Calculated properties

| Formula | Symmetry | Theory | Magnetization M [μ_B/atom] |
|---|---|---|---|
| Mg₂Ge₃O₆(OH)₄ | P1 | r2SCAN | 0.00 |